Computed values

hybrid DFT (HSE06) gives W on Hf's site next to Y on Zr's site in HfZrO4 (Pc) (polar orthorhombic phase, Hf and Zr in alternate (001) planes, charge -1, spin 1, about C1 symmetry, nucleus: Zr with 7 O at 2.04 to 2.25 Å, 3.44 Å from the atom with the most spin) (remark: hardly checked against measurements for such a metal; the isotropic part lacks core polarization) a b(⁹¹Zr) (axial hf coupling, A∥ = a + 2b) of -0.34 MHz. r2SCAN on HSE06 geometries gives Au on Zr's site in monoclinic ZrO2 (P21/c) (charge 0, spin 1/2, about C1 symmetry, nucleus: Zr with 7 O at 2.08 to 2.18 Å, 2.08 Å from the atom with the most spin) (remark: this charge is never the stable one; the isotropic part lacks core polarization; in a test radical the isotropic part was over 25% off the all-electron value) a b(⁹¹Zr) (axial hf coupling, A∥ = a + 2b) of -0.52 MHz.